Calculations on substitutional Rh (Rh<sub>C</sub>) in diamond (carbon) (charge +1, no free-carrier scattering) with HSE06 (partly with r²SCAN force constants) + T-matrix and Boltzmann transport (remark: the same calculation in r2SCAN missed its lab check on dopants that give free carriers; rough, as it's largely extrapolated to long waves; from a small supercell, whose images affect the defect strongly) yield a 300 K lattice thermal conductivity at a defect density of 1E21 cm-3 of 146 W m-1 K-1.
With HSE06 (partly with r²SCAN force constants) + T-matrix and Boltzmann transport, we obtain for a B interstitial (B<sub>i</sub>) in wurtzite gallium nitride in P6<sub>3</sub>mc (charge +3, no free-carrier scattering, 1e20 defects/cm³) (remark: the same calculation in r2SCAN missed its lab check on dopants that give free carriers; the defect's scattering is probably a little low; from a small supercell, whose images affect the defect strongly) a lattice thermal conductivity perpendicular to the c axis at 300 K of 68.3 W m-1 K-1 and a lattice thermal conductivity along the c axis at 300 K of 70.5 W m-1 K-1.
With r²SCAN + T-matrix and Boltzmann transport, we obtain for B on the C site (B<sub>C</sub>) in 4H-silicon carbide (4H polytype, quasi-cubic (k) C site, charge -1, no free-carrier scattering, 1e20 defects/cm³, averaged over directions) (remark: this method missed its lab check on dopants that give free carriers; the change in the bonds probably reaches beyond the atoms calculated) a phonon thermal conductivity at 300 K with the defect's mass mismatch but unchanged force constants of 428 W m-1 K-1.
With PBEsol (partly with r²SCAN force constants) + T-matrix and Boltzmann transport, we obtain for Nb on the Ga site (Nb<sub>Ga</sub>) in monoclinic gallium oxide (octahedral Ga site, charge +2, no free-carrier scattering, 1e20 defects/cm³, axes b < c < a) (remark: the same calculation in r2SCAN missed its lab check on dopants that give free carriers; the defect's scattering is probably a little low) a lattice contribution to the thermal conductivity parallel to a at 300 K of 10.6 W m-1 K-1, a κ<sub>ph</sub> (∥ b, T = 300 K) of 16.8 W m-1 K-1 and a phonon thermal conductivity normal to the (001) plane at 300 K of 13.6 W m-1 K-1.
Calculations on interstitial Cu in zinc-blende GaAs in F-43m (charge +1, no free-carrier scattering) with PBEsol (partly with r²SCAN force constants) + T-matrix and Boltzmann transport (remark: the same calculation in r2SCAN missed its lab check on dopants that give free carriers; the defect's scattering is probably a little low; rough, as an atom is too loosely held to be harmonic; rough, as it relaxed to another structure than r2SCAN's; that move may be an artifact of one k-point) yield a 300 K lattice thermal conductivity at a defect density of 1E17 cm-3 of 35.8 W m-1 K-1, a lattice thermal conductivity at 300 K for a defect concentration of 1 × 10¹⁸ cm⁻³ of 34.7 W m-1 K-1, a lattice thermal conductivity κ<sub>l</sub> (300 K, 1e19 defects/cm³) of 29.9 W m-1 K-1, a lattice heat conductivity for 1 × 10²⁰ defects per cubic centimetre at 300 K of 18.3 W m-1 K-1 and a 300 K lattice thermal conductivity at a defect density of 1E21 cm-3 of 7.60 W m-1 K-1.
With HSE06 (partly with r²SCAN force constants) + T-matrix and Boltzmann transport, we obtain for La on Al's site in zinc-blende AlAs in F-43m (neutral, 1e20 defects/cm³) (remark: the same calculation in r2SCAN missed its lab check; from a small supercell, whose images affect the defect strongly) a lattice thermal conductivity at 300 K with a boundary scattering length of 20 nm of 6.82 W m-1 K-1, a lattice thermal conductivity at 300 K with a boundary scattering length of 100 nm of 13.3 W m-1 K-1 and a lattice thermal conductivity at 300 K with a boundary scattering length of 1000 nm of 19.5 W m-1 K-1.
Calculations on C on the Al site (C<sub>Al</sub>) in alpha-alumina in R-3c (charge +1, C relaxed off the site, no free-carrier scattering, 1e20 defects/cm³, averaged over directions) with r²SCAN + T-matrix and Boltzmann transport (remark: this method missed its lab check on dopants that give free carriers; the defect's scattering is probably a little low) yield a lattice thermal conductivity at 300 K with defect scattering from force-constant changes only of 29.6 W m-1 K-1.
Calculations on a P interstitial (P<sub>i</sub>) in wurtzite aluminum nitride in P6<sub>3</sub>mc (charge -1, no free-carrier scattering, averaged over directions) with HSE06 (partly with r²SCAN force constants) + T-matrix and Boltzmann transport (remark: the same calculation in r2SCAN missed its lab check on dopants that give free carriers; the defect's scattering is probably a little low; rough, as it's largely extrapolated to long waves) yield a 300 K lattice thermal conductivity at a defect density of 1E21 cm-3 of 25.7 W m-1 K-1.